First-principles data

aluminium oxide (C2/m) by r²SCAN => mean first-shell distance ⟨R⟩ for the Al site 2.033 Å